Simulation summary

compound; system; method; remark; result
SiH2Cl2* → SiHCl2* + H* on Si-terminated C54-TiSi2(111) with 15.4 F/nm² preadsorbed; periodic surface cell of 1.36 square nanometres; rev-vdW-DF2; "the layer has a lower arrangement that the search missed; the surface itself rearranges; counts from the reactant's rearranged layer; may include a further rebuilding of the surface"; "Si-H distance in the transition state (breaking bond) 2.09 Å; magnitude of the transition state's imaginary frequency (rigid slab) 593 cm-1; net Bader charge on the adsorbate in the transition state -0.38 e; zero-point correction to the forward barrier -0.06 eV"
Si2H6* → SiH3SiH2* + H* on Ni/Si-terminated NiSi(111) with 2.6 preadsorbed PF3 per nm²; periodic surface cell of 1.16 square nanometres; rev-vdW-DF2; the layer rearranges into a higher form than its reference, and a lower one may exist; "Si-H distance in the transition state (breaking bond) 1.95 Å; magnitude of the transition state's imaginary frequency (rigid slab) 343 cm-1; net Bader charge on the adsorbate in the transition state -0.08 e; zero-point correction to the forward barrier -0.08 eV"
reaction [CH3][N]1[SiH]2[N]([CH3])[C]12[CH3]* → [CH3][N]1[Si]2[N]([CH3])[C]12[CH3]* + H* on Co(0001); -; rev-vdW-DF2; it probably has a faster way to split; "Si-H distance in the transition state (breaking bond) 1.97 Å; magnitude of the transition state's imaginary frequency (rigid slab) 329 cm-1; net Bader charge on the adsorbate in the transition state 0.47 e"
the reaction Si2H6* → SiH3SiH2* + H* on Ni-terminated δ-Ni2Si(100) (axes b < a < c) precovered with 2.9 PF3 per nm²; 1.05 nm² cell; rev-vdW-DF2; the layer rearranges into a higher form than its reference, and a lower one may exist; "Si-H distance in the transition state (breaking bond) 2.10 Å; magnitude of the transition state's imaginary frequency (rigid slab) 402 cm-1; net Bader charge on the adsorbate in the transition state 0.09 e; zero-point correction to the forward barrier -0.04 eV"